| Formula | Symmetry | System | Theory | Result |
|---|---|---|---|---|
| VReS4 | P-6m2 | antimony substituting for sulfur (Sb_S) (next to 3 Re), 25% Sb substitution | r²SCAN | density of states within about 0.4 eV of the Fermi energy 0.296 states/eV per atom; near-EF spin polarization -38.08 %; total spin magnetic moment of the cell 0.777 μ_B; maximum site-projected spin moment 0.766 μ_B |
| Ag3CuNi2Sn2 | Amm2 | - | GGA-PBE | density of states within about 0.4 eV of the Fermi energy 0.492 states/eV per atom |
| Ge5Si3C2 | Cm | Sb substituting for Ge (site 1 of 5), 20% Sb | GGA-PBE | density of states within about 0.4 eV of the Fermi energy 0.197 states/eV per atom |
| ordered Ta0.5Nb0.5N | P-6m2 | neutral vacant tantalum site (VTa), 32 atoms per supercell | GGA-PBE | density of states within about 0.4 eV of the Fermi energy 0.248 states/eV per atom |